DFT results

gaseous TaCl5(PH3), name: pentachloro(phosphine)tantalum by ωB97X-D3(BJ) → largest Cl-Ta-P angle 176 degrees
clean GaAs(001)-c(4×4)α, neutral Zn atom on Ga's site, 1.28 nm² cell by rev-vdW-DF2//r2SCAN+rVV10 (remark: r2SCAN+rVV10 missed its lab check; may include the trapping of the dopant's carrier) → segregation energy from the ninth atomic layer to the top atomic layer (negative if favourable) -0.42 eV, segregation energy from the ninth atomic layer to the third atomic layer (negative if favourable) 0.08 eV, segregation energy from the ninth atomic layer to the fifth atomic layer (negative if favourable) -0.02 eV, segregation energy from the ninth atomic layer to the seventh atomic layer (negative if favourable) -0.02 eV
gaseous Ti(NEtMe), name: (ethylmethylamido)titanium by PBE0-D3(BJ)//ωB97X-D3(BJ) (remark: not checked against measurements) → anion vertical detachment energy 0.60 eV
the gas-phase dissociation FeCpMe(CO) → FeCpMe + CO by r2SCAN-D4//ωB97X-D3(BJ) (remark: not checked against measurements; a structure keeps a stray imaginary mode) → bond dissociation energy at 0 K 1.44 eV